Calculated properties

compound & case & theory & remark & enthalpy at 298 K relative to the separated reactants [kJ/mol] \\
\hline
reactant complex of the gas-phase ligand exchange Cu(acac)2 + SiH3N(CH3)2 → Cu(N(CH3)2)(acac) + SiH3OC(CH3)(CHC(CH3)(O)) & doublet; acac: acetylacetonate & PW6B95-D3(BJ)//ωB97X-D3(BJ) & not checked against measurements & -42.7 \\
the reactant complex of the gas-phase abstraction Ir(EtCp)(chd) + H → Ir(cyclo[CH2CHCHCHCHCH])(EtCp) + H2 & doublet; chd: 1,3-cyclohexadiene & PW6B95-D3(BJ)//ωB97X-D3(BJ) & not checked against measurements & -102.8 \\
AlHF2···Al(CH3)2F product complex formed by gas-phase ligand exchange between AlF3 and AlH(CH3)2 & spin-zero state & ωB97M-V//ωB97X-D3(BJ) & not checked against measurements & -221.5 \\
pre-reaction complex of the gas-phase protolysis MoO2Br2 + H2O2 → MoO2(OOH)Br + HBr & spin-zero state & PW6B95-D3(BJ)//ωB97X-D3(BJ) & not checked against measurements & -32.2 \\
reactant complex of the gas-phase reaction Si(CH3)3(N(CH3)2) + Si(NH2)(OSiH3)3 → Si(CH3)3(NHSi(OSiH3)3) + HN(CH3)2 & singlet; second reactant: a molecular model of an amino group on oxide; surface modeled: silicon oxynitride & PBE0-D3(BJ)//ωB97X-D3(BJ) & not checked against measurements & -35.4 \\
reactant complex (RC) for HfI4 + Si(NH2)(OSiH3)3 → Hf(NH2)I3 + SiI(OSiH3)3 in the gas phase & singlet; second reactant: a molecular model of an amino group on oxide; surface modeled: silicon oxynitride & ωB97M-V//ωB97X-D3(BJ) & not checked against measurements & -128.3 \\
pre-reaction complex of the gas-phase protolysis WOF4 + N2H4 → WO(NH2NH)F3 + HF & spin-zero state & r²SCAN-D4//ωB97X-D3(BJ) & not checked against measurements & -109.8 \\
product complex that precedes separation into MoH(O)F3 and SiF(OSiH3)3 in the vapor-phase MoOF4 + SiH(OSiH3)3 reaction & singlet; second reactant: a molecular model of a hydride; surface modeled: silica & PW6B95-D3(BJ)//ωB97X-D3(BJ) & not checked against measurements & -84.7 \\
the product complex of the gas-phase protolysis ZrF4 + HCl → ZrClF3 + HF & singlet & r²SCAN-D4//ωB97X-D3(BJ) & not checked against measurements & -14.1 \\
HfF3I···AlFI2 product complex formed by gas-phase ligand exchange between HfF4 and AlI3 & spin-zero state & r²SCAN-D4//ωB97X-D3(BJ) & not checked against measurements & -139.1 \\
entrance-channel complex of the gas-phase GaF3 + Si2H6 → Ga(SiH3)F2 + SiH3F silylation & spin-zero state & r²SCAN-D4//ωB97X-D3(BJ) & not checked against measurements & -45.0 \\
gas-phase MoOF4···SiH(NH2)3 prereaction complex leading to MoH(OSi(NH2)3)F4 & singlet; second reactant: a molecular model of a hydride on nitride; surface modeled: silicon nitride & r²SCAN-D4//ωB97X-D3(BJ) & not checked against measurements & -59.8 \\